At the r²SCAN+rVV10 level, a t-Hf0.5Zr0.5O2 (110) slab in vacuum (P42/nmc, 6 cation layers) (orientation referred to a 3.6 Å × 3.6 Å × 5.2 Å cell, cation planes alternately Hf and Zr, 1 surface O per 26 Å² on each face replaced with 2 F apiece) (remark: not checked against measurements; it may have no barrier to the lower form; only metastable) shows a surface stress along the cell's 5.06 Å edge (positive if tensile) of 0.85 N/m, a surface stress perpendicular to the cell's 5.06 Å edge (positive if tensile) of 2.57 N/m and a magnitude of the shear surface stress along the cell's 5.06 Å edge of 0.17 N/m.